First-principles data

MgSe<sub>3</sub>Si in R-3, #148; BLYP; E<sub>f</sub>: -0.54 eV atom⁻¹
Pb<sub>5</sub>Pt<sub>6</sub>Sn in R32, #155, -1.5% (0001) biaxial strain; rev-vdW-DF2; mean atomic volume: 22.4 Å³ per atom
BiCO<sub>3</sub> in R-3m, #166; r2SCAN+D3(BJ); calculated E<sub>g</sub>^dir: 2.186 eV
Cs<sub>2</sub>HgSe<sub>4</sub>Si in I-42m, #121; HISS; calculated E<sub>g</sub>^dir: 3.194 eV; Hill shear modulus: 8.74 GPa; polycrystalline Young's modulus (Hill): 23.08 GPa; stiffness matrix element C11: 35.19 GPa; stiffness matrix element C12: 10.91 GPa; stiffness matrix element C13: 6.32 GPa
AlF6LiRb2 in P-3m1; r2SCAN; electron effective mass: 0.53 m0
SrHfV2O8 in C2/m; PBEsol; polycrystalline transverse sound velocity: 2.630 km s⁻¹; θ<sub>D</sub> from elastic constants: 351.3 K
HfTaNbCu in F-43m; HSEsol+SOC; calculated band gap: 0.00 eV
LaSe<sub>6</sub>Sr<sub>2</sub>Ta in R-3, #148; optB86b-vdW; calculated band gap: 0.80 eV
CHfSeZr in P6<sub>3</sub>mc, #186, lattice parameters set to HfZrCS values; PBEsol; ρ<sub>ph</sub>(300 K) in the ab plane: 9.684 uOhm cm; e-ph resistivity at 300 K (I ∥ c): 15.15 uOhm cm; electron-phonon mass enhancement parameter λ: 0.108; electron mean free path at 300 K: 31.45 nm
AlAs<sub>2</sub>Bi<sub>2</sub>Ga<sub>3</sub> in P3m1, #156; PBEsol; E<sub>f</sub>: -0.08 eV atom⁻¹
L12 PtNi3 in Pm-3m, +2% biaxial strain in the (110) plane; MEAM (force field); strain energy per atom: 10.56 meV/atom; average of the two in-plane principal stresses (tension taken as positive): 6.921 GPa
CuLaPdZn in R3m, #160, -2.4% (11-20) biaxial strain; r2SCAN; mean density of states in a window of roughly ±0.2 eV centred on E<sub>F</sub>: 0.547 states/eV per atom; average v<sub>F</sub>: 5.199 10⁵ m/s; average of the two in-plane principal stresses (tension taken as positive): -3.197 GPa
O<sub>2</sub>SSc<sub>2</sub> in P-3m1, #164; MACE-MPA-0 (machine-learned potential) (remark: without LO-TO splitting); highest optical phonon frequency at Γ: 449 cm^-1
Au<sub>2</sub>Mn in Immm, #71; HSE06; magnetic moment: 1.46 μB/atom [measured: Au2Mn (I4/mmm): saturation moment per atom = 1.16 μB (in a saturating field, field-induced ferromagnetic state, above 20 kOe)]
Cu<sub>2</sub>S<sub>3</sub>SeSnZn in P1, #1; r2SCAN; mean atomic volume: 20.6 Å³ per atom
Cd<sub>3</sub>Ga<sub>2</sub>InS<sub>3</sub>Sb<sub>3</sub> in Cm, #8; r2SCAN; mean atomic volume: 28.2 Å³ per atom